Simulation summary

underdense amorphous InGaZnO₄ of density 4.75 g/cm³, Ga atom (bonded to 4 O; 3.14 Å from the defect) at interstitial H (charge -1; as a hydroxyl; nearest metals Zn at 2.6 Å, Zn at 2.6 Å, In at 2.7 Å, Ga at 2.8 Å and Ga at 3.1 Å) / LAK on r2SCAN geometries (remark: such values missed their lab check; a learned potential made the glass; metals trap two of the electrons, and in HSE06 such forms are almost never as stable as charge +1) / C_Q (e²qQ/h) of ⁷¹Ga -15.4 MHz